Simulation summary

Within r2SCAN+rVV10 on rev-vdW-DF2 geometries, an ordered monolayer of the alkyne C6H10 (R-C≡CH → RCC* + ½ H2, R = butyl) on bare Cu(100) (5.26 molecules per nm², 2 per cell) (remark: not checked against measurements) is found to have a reaction energy per molecule (from the uncoated surface and the gas, negative if favourable) of -1.58 eV and a work function of the uncoated surface of 4.66 eV.